Q: What does RPBE//r²SCAN+rVV10 give for the reaction O-Sn(NMe2)3* + O3 → O-Sn(NMe2)2(NMeCH2-OOOH)* (oxidant's insertion; following O-H* + Sn(NMe2)4 → O-Sn(NMe2)3* + HNMe2; the grafted Sn is bonded to one O of the surface) on alpha-cristobalite SiO2 (101) surface, single silanol coverage 4.9 /nm² (surface supercell of 1.63 nm²) (remark: not checked against measurements; a higher saddle may lie on the way; a lower path may exist; one determinant describes ozone poorly)?
A: The transition-state energy (relative to the separated reactants) is -0.01 eV and the reverse barrier (from an intermediate) is 1.57 eV.

Task: estimate the r2SCAN meta-GGA result for Al on Ga's site next to N on O's site in InGaZnO4 [P2/m] (Ga and Zn ordered in rows, charge +2, C1 but nearly Cs symmetry, local vibrational mode: the highest of 4 found about its light atoms, mainly a stretch of O-N) (remark: the defect has a further local mode, which wasn't calculated).
Answer: share of the mode's kinetic energy (on the defect's N) 0.53 and share of the mode's kinetic energy (on an O 1.40 Å from the defect's N) 0.46